We ran r²SCAN on Y2InGaN4 [No. 38] and found that its mass per unit volume is 5.514 g/cc, its mean NN distance is 2.099 Å, its cell parameter a is 3.571 Å, its length of lattice vector b is 7.156 Å, its c lattice constant is 9.861 Å and its mean Y–neighbor distance (4 nearest neighbors) is 2.238 Å. When NaPdO6Br [No. 149] is calculated with r²SCAN, the mass per unit volume is 4.595 g/cc, the mean NN distance is 1.889 Å, the cell parameter a is 4.980 Å, the c lattice constant is 5.136 Å and the average nearest-neighbor distance at the 6-coordinate Na site is 2.388 Å. We ran PBEsol on GeTa2C2Sn [No. 119] and found that its mass per unit volume is 9.294 g/cc, its mean NN distance is 2.167 Å, its cell parameter a is 3.292 Å, its c lattice constant is 19.04 Å and its average nearest-neighbor distance at the 2-coordinate Ta site is 2.030 Å. We ran r²SCAN on Ca2In2I3Cl3 [No. 8] and found that its mass per unit volume is 3.809 g/cc, its mean NN distance is 2.951 Å, its cell parameter a is 15.12 Å, its length of lattice vector b is 4.405 Å, its c lattice constant is 10.43 Å and its conventional-cell β is 90.10 degrees.